Compound  Space group  Method  Result
ZnGaAlTe₃Se  P1  r2SCAN+rVV10 shifted to the HSE06 gap  refractive index at 589 nm in a direction 50° from the b axis 3.00; n (λ = 589 nm, E at 43° to c) 3.10; refractive index at 589 nm in a direction 46° from the b axis 3.15
K₂Cr₂GeS₆  C2/m  r2SCAN shifted to the HSE06 gap  RI (λ = 589 nm, ⊥ ab plane) 2.40; refractive index n_b at 589 nm 2.94; n (E ∥ a, λ = 589 nm) 2.96
NpOBr  R3̄m  r2SCAN+rVV10 shifted to the HSE06 gap  real part of the refractive index at 589 nm with the electric field perpendicular to c 2.53; refractive index at 589 nm for light polarized along c 2.26
YCdIO₆  P3̄1c  r2SCAN shifted to the HSE06 gap  real part of the refractive index at 589 nm with the electric field perpendicular to c 1.98; refractive index at 589 nm for light polarized along c 1.90
Tl₂CuZnF₆  I4/mmm  r2SCAN shifted to the HSE06 gap  real part of the refractive index at 589 nm with the electric field perpendicular to c 1.84; refractive index at 589 nm for light polarized along c 1.77
TiBrCl₃  Pmn2₁  r2SCAN+rVV10 shifted to the HSE06 gap  n (E ∥ a, λ = 589 nm) 1.92; refractive index n_b at 589 nm 2.01; refractive index at 589 nm for light polarized along c 1.93
aktashite (Cu₆Hg₃As₄S₁₂)  -  r2SCAN shifted to the HSE06 gap  real part of the refractive index at 589 nm with the electric field perpendicular to c 3.53; refractive index at 589 nm for light polarized along c 3.48
Bi₅CoFe₄O₁₅  P1  r2SCAN+U shifted to the HSE06 gap  n (λ = 589 nm, E at 31° to c) 2.37; real part of the refractive index at 589 nm with the electric field 45° off the a axis 2.44; refractive index at 589 nm in a direction 33° from the b axis 2.50
TlH₂I  Pmmn  r2SCAN shifted to the HSE06 gap+SOC  n (E ∥ a, λ = 589 nm) 2.56; refractive index n_b at 589 nm 2.53; refractive index at 589 nm for light polarized along c 2.26
GeSiON₂  Cm  r2SCAN shifted to the HSE06 gap  refractive index n_b at 589 nm 1.80; real part of the refractive index at 589 nm with the electric field 14° off the a axis 1.86; n (λ = 589 nm, E at 13° to c) 1.89
Rb₃Pa₂PuO₉  P3̄m1  r2SCAN shifted to the HSE06 gap  real part of the refractive index at 589 nm with the electric field perpendicular to c 2.09; refractive index at 589 nm for light polarized along c 2.10
GdBiCu2O2S2  P4mm  r2SCAN shifted to the HSE06 gap  real part of the refractive index at 589 nm with the electric field perpendicular to c 3.10; refractive index at 589 nm for light polarized along c 3.05
Cs2NiPd3F12  C2/m  r2SCAN+U shifted to the HSE06 gap  real part of the refractive index at 589 nm with the electric field 16° off the a axis 1.83; n (λ = 589 nm, E at 51° to c) 1.94; refractive index n_b at 589 nm 2.18
RbSrBiBr₆  P3̄1c  r2SCAN+rVV10 shifted to the HSE06 gap  real part of the refractive index at 589 nm with the electric field perpendicular to c 1.94; refractive index at 589 nm for light polarized along c 1.93
Li₂NbBr₆  R3̄  r2SCAN+rVV10 shifted to the HSE06 gap  real part of the refractive index at 589 nm with the electric field perpendicular to c 2.00; refractive index at 589 nm for light polarized along c 2.05
KMnCmWO₆  P2₁  r2SCAN+U shifted to the HSE06 gap  refractive index at 589 nm for light polarized along c 2.19; n (E ∥ a, λ = 589 nm) 2.27; refractive index n_b at 589 nm 2.29
MgFeF₅  C2/c  r2SCAN+U shifted to the HSE06 gap  n (λ = 589 nm, E at 3° to c) 1.47; n (λ = 589 nm, E nearly ⊥ bc) 1.51; principal refractive index at 589 nm approximately along b* 1.51
C22H16F6O2S2  P-1  r2SCAN+rVV10 shifted to the HSE06 gap  n (λ = 589 nm, E at 34° to c) 1.59; real part of the refractive index at 589 nm with the electric field 45° off the a axis 1.85; refractive index at 589 nm in a direction 28° from the b axis 2.21
PrEr₃S₆  P2₁/m  r2SCAN shifted to the HSE06 gap  real part of the refractive index at 589 nm with the electric field 9° off the a axis 2.64; refractive index n_b at 589 nm 2.67; index of refraction at 589 nm almost perpendicular to the ab-plane 2.68
C₁₈H₆Ag₂N₁₄  P2₁/c  r2SCAN+rVV10 shifted to the HSE06 gap  real part of the refractive index at 589 nm with the electric field 4° off the a axis 1.63; refractive index n_b at 589 nm 1.68; index of refraction at 589 nm almost perpendicular to the ab-plane 2.06
C13H7ClN2O2  P-1  r2SCAN+rVV10 shifted to the HSE06 gap  real part of the refractive index at 589 nm with the electric field 11° off the a axis 1.59; refractive index at 589 nm in a direction 47° from the b axis 1.99; n (λ = 589 nm, E at 34° to c) 2.19
Fr₂CeAg₂Te₄  C2/m  r2SCAN+rVV10 shifted to the HSE06 gap  n (λ = 589 nm, E nearly ⊥ bc) 2.80; n (λ = 589 nm, E at 9° to c) 2.80; refractive index n_b at 589 nm 2.96
RaAg₂GeS₄  I4̄2m  r2SCAN shifted to the HSE06 gap  real part of the refractive index at 589 nm with the electric field perpendicular to c 2.59; refractive index at 589 nm for light polarized along c 2.40
PbMgF4  Cmc21  r2SCAN shifted to the HSE06 gap  n (E ∥ a, λ = 589 nm) 1.68; refractive index n_b at 589 nm 1.66; refractive index at 589 nm for light polarized along c 1.69